r2SCAN run on AsLa2Ni2Sb (P-6m2) finished: ε2 at 0.5 eV excluding the intraband (Drude) term = 13, ε2 at 0.75 eV excluding the intraband (Drude) term = 18, ε2 at 1 eV excluding the intraband (Drude) term = 24, ε2 at 1.25 eV excluding the intraband (Drude) term = 19, ε2 at 1.5 eV excluding the intraband (Drude) term = 15, ε2 at 2 eV excluding the intraband (Drude) term = 16
r2SCAN run on AuCaSnY (F-43m) finished: ε2 at 3 eV excluding the intraband (Drude) term = 12, ε2 at 5 eV excluding the intraband (Drude) term = 5.0
r2SCAN run on Al2BaGaPt (I4mm) finished: ε2 at 3 eV excluding the intraband (Drude) term = 9.9, ε2 at 5 eV excluding the intraband (Drude) term = 6.1
r2SCAN run on Be12Co (I4/mmm) finished: ε2 at 3 eV excluding the intraband (Drude) term = 18, ε2 at 5 eV excluding the intraband (Drude) term = 10